{"compound": "ScHfPS2(01-13) surface", "space_group": "No. 156", "method": "DFT (r2SCAN)", "surface energy σ [J m⁻²]": 0.59}